Calculated properties

With r2SCAN, we obtain for a Zn atom (bonded to 4 O and 1 H; to 4 O without the defect; 1.97 Å from the defect) at interstitial H (charge -1; as H on metal; nearest metals Ga at 1.8 Å, Zn at 1.8 Å, Zn at 2.0 Å, Ga at 2.7 Å and In at 3.5 Å) in a-InGaZnO4 model prepared by cooling at 270 K/ps (remark: such values missed their lab check; a learned potential made the glass; usually not the lowest form at this charge) a quadrupole coupling C_Q of ⁶⁷Zn of 7.6 MHz and a field-gradient asymmetry η of 0.34.